DFT results

formula  case  method  remark  result
bare Mo(110)  Cl atom (bonded to Hf, and to Mo of the surface; one of 3 alike) of intact adsorbed HfCl4, coverage 0.89 per nm²  PBEsol ΔSCF on r2SCAN+rVV10 geometries  not checked against measurements  ΔBE(Cl 2p3/2) vs. Cl bonded to Hf in HfCl₄(g) (adsorbate-free surface work function Φ added) -2.31 eV
(0001) face of ruthenium with 25% of its hcp hollows filled by oxygen in a 2×2 superstructure  Cl atom (bonded to H, and to Ru of the surface; donating an H bond to O) of intact adsorbed HCl, areal coverage of 0.99 per square nanometer  PBEsol ΔSCF on r2SCAN+rVV10 geometries  not checked against measurements; at best metastable, as a reacted form is lower  ΔBE(Cl 2p3/2) vs. Cl bonded to H in HCl(g) (adsorbate-free surface work function Φ added) -1.83 eV
amorphous HfO₂ with a surface OH density of 6.7 nm⁻²  Cl atom (bonded to Hf of the surface) of reacted HCl (split into Cl (on Hf) and H (on O)), areal coverage of 0.84 per square nanometer  HSE06 ΔSCF on r2SCAN+rVV10 geometries  not checked against measurements; one small patch, and a learned potential made the glass; other products may be lower  chemical shift ΔEb of the chlorine 2p3/2 binding energy relative to chlorine bonded to hydrogen in HCl vapour -4.37 eV
bare RuAl(110)  Cl atom (bonded to H, and to Ru of the surface) of intact adsorbed HCl, coverage 1.00 per nm²  PBEsol ΔSCF on r2SCAN+rVV10 geometries  not checked against measurements; at best metastable, as a reacted form is lower  ΔBE(Cl 2p3/2) vs. Cl bonded to H in HCl(g) (adsorbate-free surface work function Φ added) -1.97 eV
α-cristobalite SiO2(101) with 4.9 single silanols per nm²  Cl atom (in Cl3H2HfO3Zr; bonded to Zr; accepting an H bond from O; one of 3 alike) of the adsorbed product of the step Hf-O-H* + ZrCl4 → Hf-O-ZrCl3* + HCl (earlier: HfCl4 binds at O-H and loses Cl as HCl, then H2O replaces the grafted group's Cl with OH, releasing HCl (three times)), coverage 0.61 per nm²  r2SCAN ΔSCF on r2SCAN+rVV10 geometries  not checked against measurements; the product may have lower forms  chemical shift ΔEb of the chlorine 2p3/2 binding energy relative to chlorine bonded to zirconium in ZrCl₄ vapour -1.41 eV; initial-state Cl 2p3/2 chemical shift referenced to Zr-bonded Cl in the free ZrCl₄ molecule -0.75 eV; Cl 2p3/2 final-state shift (screening part only) vs. Zr-bonded Cl in ZrCl₄(g) -0.66 eV
amorphous InGaZnO₄ with a surface OH density of 6.9 nm⁻²  Cl atom (in Cl3HOTa; bonded to Ta; accepting an H bond from O; one of 2 alike) of the adsorbed product of the step O-TaCl4* + H2O → O-TaCl3(OH)* + HCl (earlier: TaCl5 binds at O-H and loses Cl as HCl), areal coverage of 0.86 per square nanometer  HSE06 ΔSCF on r2SCAN+rVV10 geometries  not checked against measurements; one small patch, and a learned potential made the glass; the surface is metastable, as it has a lower form; the product may have lower forms  core-level shift (CLS) of Cl 2p3/2 with respect to the mean over the distinct Cl atoms bound to Ta in the free TaCl₅ molecule -2.37 eV